Calculated properties

When Sb₂CO₅ (Imm2) is calculated with PBE+D3(BJ), the longest distance from C to its first shell of neighbours is 1.290 Å.